Computed values

formula & symmetry & system & method & remark & result \\
\hline
the product complex of the gas-phase ligand exchange Ru(CH3)Cp(CO)2 + AlH3 → RuHCp(CO)2 + AlH2(CH3) & - & singlet & ωB97M-V//ωB97X-D3(BJ) & not checked against measurements & enthalpy relative to the separated reactants at 298 K -131.8 kJ mol⁻¹ \\
rock-salt ZrN Σ17 (223)[1$\bar{1}$0] symmetric tilt grain boundary & - & - & r²SCAN & not checked against measurements & work of separation W$_{sep}$ to relaxed, clean crystal surfaces 3.33 J/m^2; work of cohesion of the perfect crystal across the grain-boundary planes 5.31 J/m^2 \\
Mo(N(CH$_{3}$)$_{2}$) adspecies on the Si-terminated (110) surface of Mo$_{5}$Si$_{3}$ & - & - & optB88-vdW//rev-vdW-DF2 & the same calculation in rev-vdW-DF2 missed its lab check & formation energy ΔE$_{f}$ with respect to solid molybdenum and gaseous CH$_{4}$, NH$_{3}$ and H$_{2}$ 1.71 eV \\
unpassivated Cu(111) surface & - & reaction W(CO)6 → W(CO)5* + CO* (dissociative adsorption), 0.88 nm² supercell & r2SCAN+rVV10 & not checked against measurements & E$_{ads}$ of the unreacted molecule (negative = bound) -0.52 eV; reaction energy relative to the separated reactants -1.82 eV \\
free-standing 2H-phase MoTe$_{2}$ monolayer with one Te atom replaced by N$_{2}$ & - & - & r2SCAN+rVV10 & such values missed their lab check & (+/2+) CTL above the VBM -0.30 eV; (+/2+) CTL below the CBM 1.47 eV; vacuum-referenced (+2/+1) charge transition level -5.38 eV; (0/+) CTL above the VBM 0.28 eV; (0/+) CTL below the CBM 0.89 eV; vacuum-referenced (+1/0) charge transition level -4.79 eV \\
clean (0001)-oriented α-Al$_{2}$O$_{3}$ surface & - & Si atom (bonded to 3 O of the surface) of reacted SiH2 (split into Si (on O) and 2 × H (on Al)), surface coverage 0.73 nm⁻² & PBEsol ΔSCF on r2SCAN+rVV10 geometries & not checked against measurements; other products may be lower & Si 2p3/2 core-level shift with respect to Si bound to 2 H atoms in gaseous SiH$_{2}$ -2.06 eV \\
diamond cubic Si & Fd-3m & N on Si's site next to interstitial O, charge -1 & r²SCAN & such values missed their lab check; one k-point can split like atoms by about 0.3 eV; the frozen core may make Si's shifts 10 to 20% too large & Si 2p initial-state CLS (binding-energy scale, perfect-crystal reference) of one atom at a distance of 3.2 Å from the defect centre -0.21 eV; Si 2p initial-state CLS (binding-energy scale, perfect-crystal reference) of one atom at a distance of 3.3 Å from the defect centre -0.05 eV; Si 2p initial-state CLS (binding-energy scale, perfect-crystal reference) of one atom at a distance of 3.6 Å from the defect centre -0.34 eV; Si 2p initial-state CLS (binding-energy scale, perfect-crystal reference) of one atom at a distance of 3.7 Å from the defect centre -0.43 eV; Si 2p initial-state CLS (binding-energy scale, perfect-crystal reference) of one atom at a distance of 4.0 Å from the defect centre -0.48 eV; Si 2p initial-state CLS (binding-energy scale, perfect-crystal reference) of one atom at a distance of 4.1 Å from the defect centre -0.45 eV \\
substitutional F at the O site in low-density amorphous InGaZnO$_{4}$ (ρ = 5.24 g/cm³) & - & charge +1, as a fluoride ion, with F bonded to Zn at 2.00 Å, In at 2.18 Å, Zn at 2.34 Å & r²SCAN & a learned potential made the glass & highest harmonic LVM wavenumber of the defect in a rigid host 384 cm⁻¹; QTAIM charge of that F atom -0.78 e \\